r2SCAN+rVV10//rev-vdW-DF2 predicts that NH3_ads + F_ads → NH2_ads + HF_ads on the Si termination of hexagonal MoSi2(10-11) (remark: the same calculation in rev-vdW-DF2 missed its lab check) has an ETS − EIS, with the reactants adsorbed separately as the initial state of 1.36 eV.